Simulation summary

At the transition-state theory on ωB97M-V//r²SCAN+rVV10 level, H2 adsorbed on amorphous Al2O3 with 7.2 OH per nm², carrying the product of Mo(cht)(CO)3 → Mo(cht)(CO)2* + CO (surface cell area 1.11 nm², p = 10 Pa) (remark: not checked against measurements; one patch of a glass that a learned potential made; the slab has a lower form) shows a log10 of the equilibrium fractional coverage by the intact molecule, ignoring reactions (250 °C) of -7.5.
At the HSE06 on r²SCAN geometries level, the recoil ejection of O from the surface of monolayer of MoS2, then modified (added O: 0.7 per nm²) (kick along the outward normal to the O atom, which has 1 O-S bond to the surface and is outermost, 1.40 nm² cell at 0 K) (remark: not checked against measurements) shows a frozen-atom removal energy (to take neutral O far away with every atom frozen) of 3.13 eV.
At the PBEsol on r²SCAN+rVV10 geometries level, a free-standing (001) slab of tetragonal (P42/nmc) ZrO₂ with 2 cation layers (hkl for a 3.6 × 3.6 × 5.2 Å cell, adsorbate-free, in-plane cell optimized, areas quoted as cleaved) (remark: not checked against measurements) shows a surface energy (mean of both faces) of 0.70 J/m², an energy relative to the bulk monoclinic (P21/c) phase of 639.7 meV per cation, an energy of the crystal that it was cut from relative to the bulk monoclinic (P21/c) phase of 78.7 meV per cation and a magnitude of the difference between its faces' vacuum levels of 0.00 eV.
At the rev-vdW-DF2 level, an adatom of Se on the Se face on free-standing monolayer WSSe (Janus 2H) (remark: not checked against measurements) shows a binding energy of the free neutral atom to the sheet (positive if bound) of 1.36 eV.